Simulation summary

r²SCAN gives Br migration by the interstitial mechanism in PtAl2 (Fm-3m) (at rest Br takes a site of Pt and pushes that atom out, at the highest saddle for diffusion in three dimensions, Br next to 6 Al and 2 Pt, host Al displaced off the lattice sites) (remark: rough, from a coarse k-mesh) a V_rel of 28.2 Å^3.
DD-r2SCAN gives the F-Y pair (FO–YHf) in orthorhombic HfO₂ (No. 29) (most favourable atomic arrangement for each defect charge) (remark: not checked against measurements) a relaxation volume ΔV_rel of the -2 charge state, Fermi energy at the valence band edge of 11.1 Å^3, a relaxation volume for q = -2, EF at the CBM of 7.4 Å^3, a strain derivative of the defect formation energy, dE_f/dε, for biaxial tension in the (001) plane, q = -2, EF at the VBM of -113 meV/% and a strain coefficient of the formation energy for uniaxial stress along [100], tension positive, charge state q = -2, EF = VBM of 0 meV/%.
HSEsol predicts that the F-In pair (FO–InSn) in rutile SnO₂ (most favourable atomic arrangement for each defect charge) (remark: not checked against measurements) has a relaxation volume ΔV_rel of the +1 charge state, Fermi energy at the valence band edge of 5.2 Å^3 and a relaxation volume for q = +1, EF at the CBM of 13.8 Å^3.
DD-r2SCAN predicts that the Be-O pair (BeGa–ON) in wurtzite GaN (No. 186) (most favourable atomic arrangement for each defect charge) (remark: not checked against measurements) has a V_rel (q = 0) of -5.8 Å^3, a slope of the defect formation energy versus biaxial strain in the (001) plane (tensile positive) for charge state 0 of 177 meV/% and a formation energy change per unit tensile strain under [100] uniaxial stress, defect charge 0 of 60 meV/%.
DD-r2SCAN predicts that the Mg-P pair (MgSi–PSi) in 4H-SiC (most favourable atomic arrangement for each defect charge) (remark: not checked against measurements) has a V_rel (q = 0) of 4.8 Å^3, a slope of the defect formation energy versus biaxial strain in the (001) plane (tensile positive) for charge state 0 of -128 meV/%, a strain sensitivity of the defect formation energy under [100] uniaxial tensile stress, signed minimum over orientations (q = 0) of -97 meV/% and a maximum ∂E_form/∂ε over orientations, uniaxial tension along [100] with lateral relaxation, charge state 0 of -22 meV/%.
r2SCAN (VASP) predicts that Cu replacing Ag at the coherent twin interface with (111) twin plane in cubic Ag (No. 225) has a relaxation volume far from the fault of -10.6 Å^3.
r²SCAN gives the Ge-Mg pair (GeSi–MgSi) in α-quartz SiO₂ (No. 154) (most favourable atomic arrangement for each defect charge) (remark: depends on the cell's size; not checked against measurements) a V_rel (q = 0) of 20.1 Å^3, a slope of the defect formation energy versus biaxial strain in the (001) plane (tensile positive) for charge state 0 of -136 meV/%, a strain sensitivity of the defect formation energy under [100] uniaxial tensile stress, signed minimum over orientations (q = 0) of -113 meV/% and a maximum ∂E_form/∂ε over orientations, uniaxial tension along [100] with lateral relaxation, charge state 0 of 15 meV/%.
HSE06 gives Rh at a substitutional site (RhGe) in diamond-cubic Ge (No. 227) (most favourable atomic arrangement for each defect charge) a relaxation volume ΔV_rel of the +1 charge state, Fermi energy at the valence band edge of -4.1 Å^3, a relaxation volume for q = +1, EF at the CBM of 4.0 Å^3, a strain derivative of the defect formation energy, dE_f/dε, for biaxial tension in the (001) plane, q = +1, EF at the VBM of 24 meV/% and a strain coefficient of the formation energy for uniaxial stress along [110], tension positive, charge state q = +1, EF = VBM of 12 meV/%.
r²SCAN gives the Pd-H pair (Pd_Si–Hᵢ) in diamond cubic Si (No. 227) (most favourable atomic arrangement for each defect charge) (remark: the spin is unsure) a relaxation volume ΔV_rel of the -1 charge state, Fermi energy at the valence band edge of 0.4 Å^3, a relaxation volume for q = -1, EF at the CBM of 3.2 Å^3, a minimum dE_f/dε over defect orientations for biaxial tensile strain in the (001) plane, q = -1, EF at the VBM of -55 meV/%, a biaxial strain coefficient of the defect formation energy ((001) plane, tensile positive), highest value over all orientations, charge state -1, Fermi energy at the valence-band edge of 36 meV/%, a lowest slope of formation energy vs. tensile strain among defect orientations, uniaxial stress along [110], charge -1, Fermi level at the valence band maximum of -63 meV/% and a max. dE_f/dε over orientations (uniaxial stress ∥ [110], tensile ε > 0, q = -1, EF = E_VBM) of 75 meV/%.
r²SCAN gives Cl on O's site next to Zn on Al's site in alpha-Al2O3 (R-3c) (in its lowest form at each charge) (remark: not checked against measurements) a V_rel (q = 0) of 16.0 Å^3, a slope of the defect formation energy versus biaxial strain in the (001) plane (tensile positive) for charge state 0 of -416 meV/%, a strain sensitivity of the defect formation energy under [100] uniaxial tensile stress, signed minimum over orientations (q = 0) of -161 meV/% and a maximum ∂E_form/∂ε over orientations, uniaxial tension along [100] with lateral relaxation, charge state 0 of -126 meV/%.
HSE06 gives the Cl-Nb pair (ClO–NbZr) in baddeleyite (ZrO₂) (most favourable atomic arrangement for each defect charge) (remark: not checked against measurements) a relaxation volume ΔV_rel of the +1 charge state, Fermi energy at the valence band edge of 2.1 Å^3 and a relaxation volume for q = +1, EF at the CBM of 1.5 Å^3.
r²SCAN predicts that interstitial Sn in CaF2 (Fm-3m) (in the lowest form on its migration path) (remark: depends on the cell's size; a rival form or path lies close; not checked against measurements) has a V_rel (q = 0) of 32.5 Å^3.
r²SCAN predicts that Au replacing Ga (AuGa) in cubic GaAs (most favourable atomic arrangement for each defect charge) has a relaxation volume ΔV_rel of the -1 charge state, Fermi energy at the valence band edge of 4.3 Å^3, a relaxation volume for q = -1, EF at the CBM of -13.5 Å^3, a minimum dE_f/dε over defect orientations for biaxial tensile strain in the (001) plane, q = -1, EF at the VBM of -87 meV/%, a biaxial strain coefficient of the defect formation energy ((001) plane, tensile positive), highest value over all orientations, charge state -1, Fermi energy at the valence-band edge of 10 meV/%, a lowest slope of formation energy vs. tensile strain among defect orientations, uniaxial stress along [110], charge -1, Fermi level at the valence band maximum of -43 meV/% and a max. dE_f/dε over orientations (uniaxial stress ∥ [110], tensile ε > 0, q = -1, EF = E_VBM) of 5 meV/%.
HSE06 predicts that W replacing In (WIn) in zincblende InP (most favourable atomic arrangement for each defect charge) has a relaxation volume ΔV_rel of the +1 charge state, Fermi energy at the valence band edge of -7.4 Å^3, a relaxation volume for q = +1, EF at the CBM of 6.8 Å^3, a strain derivative of the defect formation energy, dE_f/dε, for biaxial tension in the (001) plane, q = +1, EF at the VBM of 30 meV/% and a strain coefficient of the formation energy for uniaxial stress along [110], tension positive, charge state q = +1, EF = VBM of 15 meV/%.
HSE06 predicts that Sr on La's site in rhombohedral LaAlO3 (R-3c) (in its lowest form at each charge) (remark: rough, as the host's stress is far from linear; not checked against measurements) has a relaxation volume ΔV_rel of the +1 charge state, Fermi energy at the valence band edge of 1.4 Å^3 and a relaxation volume for q = +1, EF at the CBM of -0.1 Å^3.
r²SCAN gives the C-vacancy pair (Cᵢ–V_Ru) in hexagonal Ru (No. 194) an Ω_rel (supercell size: 216 sites) of 1.7 Å^3, a nearest defect atom–Ru distance of 1.97 angstrom, a separation between the C defect and the vacancy center of 1.60 angstrom and a QTAIM charge of the C defect atom of -0.77 e.
r²SCAN gives the B-Na pair (BMg–NaMg) in rocksalt MgO (most favourable atomic arrangement for each defect charge) (remark: not checked against measurements) a V_rel (q = 0) of 6.1 Å^3, a lowest (most negative or least positive) strain derivative of the formation energy among defect orientations, (001) biaxial tension, q = 0 of -95 meV/%, a max. slope of formation energy vs. (001) biaxial tensile strain across orientational variants of the defect, charge 0 of -76 meV/%, a strain sensitivity of the defect formation energy under [110] uniaxial tensile stress, signed minimum over orientations (q = 0) of -74 meV/% and a maximum ∂E_form/∂ε over orientations, uniaxial tension along [110] with lateral relaxation, charge state 0 of 2 meV/%.
r²SCAN gives interstitial Ar in HfN (Fm-3m) (most stable site, Ar takes a site of N and pushes that atom out, Ar next to 4 N and 6 Hf, host N displaced off the lattice sites) (remark: rough, from a coarse k-mesh) a V_rel of 24.9 Å^3.
DD-r2SCAN predicts that the F-vacancy pair (FO–VSc) in cubic Sc₂O₃ (No. 206) (most favourable atomic arrangement for each defect charge) (remark: not checked against measurements) has a relaxation volume ΔV_rel of the -2 charge state, Fermi energy at the valence band edge of 7.4 Å^3, a relaxation volume for q = -2, EF at the CBM of 4.8 Å^3, a minimum dE_f/dε over defect orientations for biaxial tensile strain in the (001) plane, q = -2, EF at the VBM of -114 meV/%, a biaxial strain coefficient of the defect formation energy ((001) plane, tensile positive), highest value over all orientations, charge state -2, Fermi energy at the valence-band edge of -80 meV/%, a lowest slope of formation energy vs. tensile strain among defect orientations, uniaxial stress along [110], charge -2, Fermi level at the valence band maximum of -71 meV/% and a max. dE_f/dε over orientations (uniaxial stress ∥ [110], tensile ε > 0, q = -2, EF = E_VBM) of 7 meV/%.
HSE06 gives the Al-O pair (Al_Y–Oᵢ) in C-type Y₂O₃ (most favourable atomic arrangement for each defect charge) (remark: not checked against measurements) a relaxation volume ΔV_rel of the -2 charge state, Fermi energy at the valence band edge of 7.0 Å^3, a relaxation volume for q = -2, EF at the CBM of -2.3 Å^3, a minimum dE_f/dε over defect orientations for biaxial tensile strain in the (001) plane, q = -2, EF at the VBM of -91 meV/%, a biaxial strain coefficient of the defect formation energy ((001) plane, tensile positive), highest value over all orientations, charge state -2, Fermi energy at the valence-band edge of -47 meV/%, a lowest slope of formation energy vs. tensile strain among defect orientations, uniaxial stress along [110], charge -2, Fermi level at the valence band maximum of -97 meV/% and a max. dE_f/dε over orientations (uniaxial stress ∥ [110], tensile ε > 0, q = -2, EF = E_VBM) of 45 meV/%.
DD-r2SCAN gives Ge on In's site next to Zn on In's site in bixbyite In2O3 (Ia-3) (in its lowest form at each charge) (remark: not checked against measurements) a V_rel (q = 0) of -14.2 Å^3, a lowest (most negative or least positive) strain derivative of the formation energy among defect orientations, (001) biaxial tension, q = 0 of 143 meV/%, a max. slope of formation energy vs. (001) biaxial tensile strain across orientational variants of the defect, charge 0 of 174 meV/%, a strain sensitivity of the defect formation energy under [110] uniaxial tensile stress, signed minimum over orientations (q = 0) of 31 meV/% and a maximum ∂E_form/∂ε over orientations, uniaxial tension along [110] with lateral relaxation, charge state 0 of 89 meV/%.
HSE06 predicts that the Hf-Zr pair (HfLa–ZrLa) in A-type La₂O₃ (most favourable atomic arrangement for each defect charge) (remark: not checked against measurements) has a relaxation volume ΔV_rel of the +2 charge state, Fermi energy at the valence band edge of -8.2 Å^3, a relaxation volume for q = +2, EF at the CBM of -6.6 Å^3, a strain derivative of the defect formation energy, dE_f/dε, for biaxial tension in the (001) plane, q = +2, EF at the VBM of 265 meV/%, a lowest slope of formation energy vs. tensile strain among defect orientations, uniaxial stress along [100], charge +2, Fermi level at the valence band maximum of -10 meV/% and a max. dE_f/dε over orientations (uniaxial stress ∥ [100], tensile ε > 0, q = +2, EF = E_VBM) of 72 meV/%.
PBEsol predicts that an Al interstitial defect (Alᵢ) in zircon-type HfSiO₄ (ground-state configuration along the migration path) (remark: a rival form or path lies close; not checked against measurements) has a relaxation volume ΔV_rel of the +1 charge state, Fermi energy at the valence band edge of 11.8 Å^3 and a relaxation volume for q = +1, EF at the CBM of 15.5 Å^3.
RPBE predicts that an Ar interstitial defect (Arᵢ) in cubic Co (No. 225) (ferromagnetic state, most favorable site, Ar–Co coordination number 4) (remark: rough, from a coarse k-mesh) has a V_rel of 26.2 Å^3.